Computed values

neptunium monosulfide (NpS) (space group Pm-3m), neutral S vacancy, supercell of 32 atoms; HSE; net spin moment of the cell: 74.54 μB; largest spin moment on one atom: 3.939 μB
benitoite-type BaSi4O9, H substitutional on O (3-fold site), 1 out of 18; GGA-PBEsol (remark: doubtful: the moment doesn't fit the electron count, so bands are partly filled on this k-mesh); net spin moment of the cell: 0.569 μB; largest spin moment on one atom: 0.035 μB
bismuth oxyselenide (Bi2O2Se) (space group I4/mmm), Ru substitutional on Bi, Ru doping level: 10%; r²SCAN; net spin moment of the cell: 1 μB; largest spin moment on one atom: 0.980 μB
magnesium zirconium niobium oxide MgZrNb2O8 (space group P2), Y substitutional on Zr, 1 out of 4; optPBE-vdW; net spin moment of the cell: 0.999 μB; largest spin moment on one atom: 0.158 μB
caesium diuranate (Cs2U2O7) (space group C2/m), neutral O vacancy (4-fold site), supercell of 33 atoms; r²SCAN; net spin moment of the cell: 2 μB; largest spin moment on one atom: 1.119 μB
MoCaSiO5 (space group C2/c), In substitutional on Si, 1 out of 4; Hartree-Fock; net spin moment of the cell: 7 μB; largest spin moment on one atom: 1.373 μB
Cs2GeF2Cl4 (space group I4/mmm), Al substitutional on Ge, 1 out of 4; LDA (remark: doubtful); net spin moment of the cell: 0.000 μB; largest spin moment on one atom: 0.000 μB
TaMnPt2 (space group P4/mmm), Hf substituting for Ta, 1 in 8; TM; net spin moment of the cell: 16.58 μB; largest spin moment on one atom: 2.672 μB